Calculated properties

crystal	space group	method	σ_abs/V for a small spherical nanoparticle in water at λ = 400–700 nm [μm²/μm³]	σ_abs/V for a small spherical nanoparticle in water at λ = 700–1350 nm [μm²/μm³]
PtSbSe4	C2/m	r2SCAN+rVV10	8.5	3.1
Sc3ZrO6 (scandium zirconium oxide)	P21/m	r²SCAN	11	12
MgIr2B2 (magnesium iridium boride)	Fddd	r²SCAN	14	6.6
Li-Pd-In compound Li2PdIn	F-43m	r²SCAN	45	1.4